| Formula | Symmetry | System | Functional | Displacement d_max of the most displaced host atom [Å] |
|---|---|---|---|---|
| orthorhombic Ca₄Al₃Si | Pmm2 | neutral H interstitial, calculated in a cell of 32 atoms | DFT (r2SCAN) | 0.070 |